Computed values

We ran r²SCAN on the (11-20) face of Cd2STe in P3m1, #156 (film 4.3 angstroms in thickness) and found that its IP is 6.0 eV.

We ran HSEsol on a sheet of BaSrBi4O8 (remark: doubtful) and found that its IP is 5.8 eV.

We ran DFT-LDA on the (11-20) face of CdZnS2 in R3m, #160 (film 5.9 angstroms in thickness) and found that its IP is 6.2 eV.

When the (010) face of Bi3SbSeTe5 in Cm, #8 (film 8.6 angstroms in thickness) is calculated with DFT-LDA, the IP is 4.8 eV.

When the (11-20) face of Si5C in P3m1, #156 (film 3.6 angstroms in thickness) is calculated with PW91, the IP is 5.1 eV.

When the (001) face of SnGeO4 in P2/c, #13 (film 7.6 angstroms in thickness) is calculated with GGA-PBE, the IP is 7.3 eV.

When a sheet of CaCdCl4 in C2/m, #12 (2-layer stack) is calculated with PBEsol+D3(BJ), the IP is 8.0 eV.

When a sheet of Ga2TeS is calculated with HSE06@PBE (remark: doubtful), the IP is 5.9 eV.

We ran revPBE on the (010) face of GeSi2N4 in P2_1/m, #11 (film 7.4 angstroms in thickness) and found that its IP is 5.7 eV.

When the (110) face of TlPbI3 (thallium lead iodide) in Cmcm, #63 (film 8.7 angstroms in thickness) is calculated with r²SCAN, the IP is 6.2 eV.

We ran HSE06@PBE on the (001) face of diamond cubic silicon in Fd-3m, #227 (9.5 Å thick hydrogen-passivated film) and found that its IP is 5.5 eV.

We ran GGA-PBEsol on the (11-20) face of GaAlO3 in R3c, #161 (film 4.9 angstroms in thickness) and found that its IP is 6.8 eV.

When a sheet of MoW2S3Te3 is calculated with GGA-PBEsol (remark: doubtful), the IP is 5.8 eV.

We ran revPBE on the (010) face of In3AlP4 in Cm, #8 (film 8.3 angstroms in thickness) and found that its IP is 5.2 eV.

When the (11-20) surface of CuPt-ordered InAlP2 in R3m (4.0 Å film) is calculated with PBEsol+D3(BJ), the IP is 5.6 eV.

When the (100) surface of AgAuS in Cmcm (4.5 Å film) is calculated with GGA-PBEsol, the IP is 5.2 eV.

When a sheet of CdInAlS4 in R3m, #160 (2-layer stack) is calculated with DFT-LDA (remark: doubtful), the IP is 5.3 eV.

We ran HSE06@PBE on a neutral Mo-on-W antisite in a sheet of WMo2S6 (36-atom cell) and found that its IP is 6.1 eV.

When the (100) face of GaAlP2 in P-4m2, #115 (film 17.5 angstroms in thickness) is calculated with GGA-PBEsol, the IP is 5.4 eV.

We ran GGA-PBE on the (001) face of baddeleyite-type TaNO (film 5.1 angstroms in thickness) and found that its IP is 6.4 eV.

When the (100) face of matlockite-type BaFI (film 9.2 angstroms in thickness) is calculated with RPBE, the IP is 5.1 eV.

We ran LAK on a sheet of GaSe and found that its IP is 6.2 eV.

When the (001) surface of alpha-cristobalite SiO2 in P43212 (7.0 Å film) is calculated with HSE, the IP is 9.3 eV. Measurements on SiO2 (amorphous) find an ionisation energy of 9.4 eV.

We ran TPSS on the (10-10) face of wurtzite aluminum nitride (film 10.8 angstroms in thickness) and found that its IP is 5.6 eV. In experiments on AlN (P63mc), the ionisation energy is 9.5 eV (air-exposed epitaxial film, unchanged after sputter and anneal, synchrotron ARUPS).

When the (11-20) surface of In2CS in R3m (3.8 Å film) is calculated with DFT-LDA, the IP is 5.4 eV.

When the (11-20) face of Al2CTe in R3m, #160 (film 10.8 angstroms in thickness) is calculated with GGA-PBEsol, the IP is 4.6 eV.

We ran GGA-PBE on the (010) surface of SiGeO4 in Cmmm (6.2 Å film) and found that its IP is 8.0 eV.

When a sheet of rhombohedral boron nitride (4-layer stack) is calculated with r²SCAN+rVV10 (remark: doubtful), the IP is 5.7 eV.

We ran GGA-PBE on the (11-20) face of Pb2SeTe in R-3m, #166 (film 8.9 angstroms in thickness) and found that its IP is 4.7 eV.

We ran DFT-LDA on the (11-20) surface of Ga2AlSb3 in P3m1 (4.3 Å film) and found that its IP is 5.1 eV.

When a sheet of HfS2 is calculated with HSE, the IP is 6.9 eV.

When a sheet of BAs (boron arsenide) in P6_3/mmc, #194 (3-layer stack) is calculated with rev-vdW-DF2, the IP is 5.1 eV.